1. Ni10HgAu (C2/m), +2.25% shear strain between [010] and [100]: DFT-r2SCAN (remark: doubtful) energy relative to the unstrained cell 2.149 meV/atom, shear stress 2.556 GPa
2. Y3Sc2In2N7 (I4/mmm): DFT-PBEsol calculated smallest direct gap 0.238 eV
3. BaIn3 (Pm-3m): DFT (LDA) (remark: without LO-TO splitting) top optical phonon 127 cm-1
4. LiLuNiPb (F-43m), +1.5% biaxial strain in the (001) plane, other dimensions held: PBE0-1/3 calculated band gap 0.95 eV
5. indium monobismuthide (InBi) (Fm-3m): DFT (LDA) (remark: without LO-TO splitting) top optical phonon 102 cm-1
6. C6H6N4O2 (P-1), +2% biaxial strain in the (100) plane, other dimensions held: r2SCAN+D3(BJ) (remark: doubtful) mean electron mass 2.46 m_e
7. Mn2CrTe6 (C2/m): mBEEF density of states within about 0.2 eV of the Fermi level 0.339 states/eV per atom, spin polarisation near the Fermi level 47.72 %, largest spin moment on one atom 3.556 μB
8. Ge2SeTe (Pmn21), +2.4% biaxial strain in the (010) plane, other dimensions held: rev-vdW-DF2 mean electron mass 0.27 m_e